Computed values

When the Pt(In)^{0} defect (site 2 of 2) in tetragonal Ti12PtIn3 in #123 (32-atom simulation cell) is calculated with GGA-PBEsol, the DOS within ~0.4 eV of EF is 1.390 states/eV per atom.